{"compound": "GdRh2", "space_group": "Fd-3m", "method": "PBEsol", "lattice constant a [Å]": 7.460, "measured": "a = 7.525 Å (MgCu2 type)"}
{"compound": "antifluorite diberyllium boride", "space_group": "Fm-3m, #225", "method": "r2SCAN0", "lattice constant a [Å]": 4.561, "measured": "a = 4.67 Å (cubic)"}